Calculated properties

* monoclinic SrLaFeSnO6 (Pc), Fe-site Mn, substitution level 1/4: DFT-HSE06 (remark: not the ground state; doubtful: it includes the strain energy of another functional's geometry) substitution energy -0.1 eV
* monoclinic Zr2Nb2C3 (C2/m): DFT-r2SCAN V/N 14 Å³/atom
* monoclinic Zr2Ta2NbFe (C2/m): DFT-HSE06 (remark: doubtful: it includes the strain energy of another functional's geometry) enthalpy of mixing ΔH_mix from the R-3m end members Zr2Nb3Fe and Zr2Ta3Fe 0.918 meV/atom
* CoPd8 (I4/mmm): PBEsol+DMFT largest lasting magnetic moment of any d shell in the paramagnetic regime 1.930 Bohr magnetons, largest equal-time local magnetic moment of any d shell 2.021 Bohr magnetons
* NiAs-type SnCu, Sn-site Mo, substitution level 1/16: DFT-r2SCAN cell length a 4.128 Å, c lattice constant 4.993 Å, mean dopant-site bond length (CN = 6) 2.695 Å, change in cell volume per atom -0.924 %
* Sb2SeTe2 (P21/m), sheet, 2 layers: rVV10 valence band maximum below the vacuum level 5.1 eV
* tetragonal TlHF2 (100) (I4/mcm), film 14.6 angstroms in thickness: DFT-PBEsol valence band maximum below the vacuum level 6.9 eV
* post-perovskite calcium iridate, O-site Cl (4-fold site), substitution level 1/18: DFT-r2SCAN substitution energy 2.7 eV
* tetragonal Mg3Ru (I4/mmm), neutral Mg vacancy defect (site 3 of 3), 32-atom supercell: DFT-PBEsol near-Fermi-level density of states (DOS, window half-width ≈ 0.4 eV) 0.576 states/eV per atom
* orthorhombic Mn6Ga5Al (010) (Cmmm), film 11.4 angstroms in thickness: DFT-r2SCAN WF 4.4 eV
* tetragonal MnAu12Ag3 (P4/mmm): DFT-r2SCAN spin polarisation near the Fermi level -7.21 %, largest atomic spin magnetic moment 4.460 Bohr magnetons
* trigonal InSiS3 (P-31m): DFT-r2SCAN electron band mass 0.24 mₑ
* IrCoAl2, (110) film, about 10 Å thick: DFT-PBEsol cell length a 4.136 Å, b-axis length 11.56 Å, average nearest-neighbor distance 2.463 Å, out-of-plane distance between the outermost atoms 8.668 Å
* HfTi3C2As2 (P3m1): PET-MAD-S 1.6 (machine-learned potential) Hill shear modulus 125.5 GPa, isotropic Young's modulus in the Voigt–Reuss–Hill (VRH) scheme 298.0 GPa, second-order elastic constant C11 289.2 GPa, second-order elastic constant C12 74.83 GPa, second-order elastic constant C13 93.31 GPa, second-order elastic constant C33 333.0 GPa
* WMoS2Te2 (P2/m), sheet, 2 layers: HISS electron affinity 4.9 eV
* trigonal NiBiTe (11-20) (P3m1), film 4.0 angstroms in thickness: DFT-HSE06 (remark: doubtful: it includes the strain energy of another functional's geometry) surface energy per unit area 0.5 J m-2
* monoclinic Ti2V2C3 (001) (C2/m), film 4.9 angstroms in thickness: DFT-PBEsol theoretical band-gap energy 0.0 eV
* tetragonal MnPt14Pd (P4/mmm), neutral Pt vacancy defect (site 4 of 5), 32-atom supercell: r²SCAN+rVV10 near-Fermi-level density of states (DOS, window half-width ≈ 0.4 eV) 1.213 states/eV per atom, spin polarisation near the Fermi level 7.03 %, largest atomic spin magnetic moment 4.140 Bohr magnetons
* orthorhombic ZrSi2C3 (Pmm2), neutral Zr interstitial, 24-atom supercell, referenced to the pure elements: r²SCAN+rVV10+SOC defect formation enthalpy ΔH_f 2.2 eV
* monoclinic Ca5ZnO6 (C2/m), Zn-site Bi, substitution level 1/4: DFT-PBEsol substitution energy 2.5 eV
* orthorhombic BaCaZnAs2 (010) (Cmc21), film 8.5 angstroms in thickness: DFT-HSE06 theoretical band-gap energy 0.9 eV
* rhombohedral chromium disulfide (R3m), 2D sheet, 4L: HISS (remark: doubtful) electron affinity 5.5 eV
* orthorhombic TiCoNi2Al2 (010) (Cmmm), film 6.2 angstroms in thickness: vdW-DF2 WF 4.8 eV
* monoclinic CaV4O10 (Pm), vanadium-site Ti (site 2 of 4), substitution level 1/8: PBEsol+DMFT (remark: doubtful: differences from other cells or methods may come from unequal k-meshes, smearings or other settings) largest lasting magnetic moment of any d shell in the paramagnetic regime 0.835 Bohr magnetons, largest equal-time local magnetic moment of any d shell 1.589 Bohr magnetons
* rhombohedral In7PAs4Sb2 (R3m), neutral In vacancy defect (site 3 of 7), 42-atom supercell: DFT-r2SCAN theoretical ε(lowest unoccupied) − ε(highest occupied) 0.000 eV
* orthorhombic Cd4SSe2Te (Amm2): PET-OMat-S+D3(BJ) (machine-learned potential) Hill shear modulus 12.07 GPa, isotropic Young's modulus in the Voigt–Reuss–Hill (VRH) scheme 33.39 GPa, ν_VRH 0.384
* rhombohedral Zn5SSe3Te (R3m), S-site Br, substitution level 1/4: DFT-r2SCAN substitution energy 1.7 eV
* AuSn4, (010)-oriented slab, ≈12 Å thick, Sn → In substitution at the outermost Sn sites: DFT-HSE06 theoretical band-gap energy 0.0 eV
* monoclinic HfNbTi2C4 (010) (Cm), film 4.7 angstroms in thickness: DFT-HSE06 WF 3.9 eV
* tetragonal V3B2 (100) (P4/mbm), film 5.7 angstroms in thickness: DFT-r2SCAN near-Fermi-level density of states (DOS, window half-width ≈ 0.2 eV) 0.822 states/eV per atom
* chalcopyrite copper gallium telluride (110), film 8.5 angstroms in thickness: DFT-PBEsol valence band maximum below the vacuum level 4.8 eV
* cubic TiMnRhCo (110) (F-43m), film 4.2 angstroms in thickness: BEEF-vdW WF 4.5 eV